First-principles data

SnGeS2Se2 in Pm, two-dimensional (2D) nanosheet, 2L by PBE0@PBE -> calculated minimum vertical band gap 1.610 eV
ordered GaTe0.5Se0.5 in P-6m2 by PET-OMat-S+D3(BJ) (machine-learned potential) -> incompressibility 30 GPa
Ta2WCN2 (010) in Amm2, film 9.2 angstroms in thickness by PBEsol -> workfunction 4.51 eV
TaCo2Ni in R-3m by SevenNet-0 (machine-learned potential) -> atomic volume 12.1 Å³ per atom